Simulation summary

r²SCAN+rVV10 gives N2 adsorbed on the amorphous HfO2 surface carrying 6.7 OH per square nanometre (coverage 0.84 × 10¹⁴ cm⁻², molecular state) (remark: one small patch, and a learned potential made the glass) a closest bonding distance of adsorbate N to surface Hf of 2.72 angstrom and a largest change in N-N bond length on adsorption of 0.000 angstrom.